DFT results

a-GaZnO (Ga:Zn = 1:1), O atom (bonded to 2 Ga and 1 Zn; 2.53 Å from the defect) at an O vacancy holding one H (charge +1; as H on metal; the missing O was bonded to 1 Ga and 2 Zn; nearest metals Zn at 2.0 Å, Ga at 2.1 Å, Zn at 2.3 Å, Ga at 2.9 Å and Ga at 3.2 Å)
functional: r²SCAN
remark: not checked against measurements; a learned potential made the glass; without the cell's charged background, about 0.2 eV higher per unit of positive charge; with the core hole its sign may differ
initial-state O 1s binding-energy shift (relative to its element's mean in the defect-free film): 0.22 eV
initial-state O 1s binding-energy shift (relative to the same atom without the defect): -0.17 eV

amorphous 2:3:1 indium-gallium-zinc oxide, O atom (bonded to 1 In and 2 Ga; 2.85 Å from the defect) at interstitial H (charge -1; as a hydroxyl; nearest metals Ga at 2.4 Å, Ga at 2.8 Å, Zn at 2.8 Å, In at 2.9 Å and In at 3.1 Å)
functional: r²SCAN
remark: not checked against measurements; a learned potential made the glass; it may ionize in a larger cell; metals trap two of the electrons, and in HSE06 such forms are almost never as stable as charge +1; includes a lasting rearrangement of the glass; without the cell's charged background, about 0.2 eV higher per unit of positive charge; with the core hole its sign may differ
initial-state O 1s binding-energy shift (relative to its element's mean in the defect-free film): 0.37 eV
initial-state O 1s binding-energy shift (relative to the same atom without the defect): 0.20 eV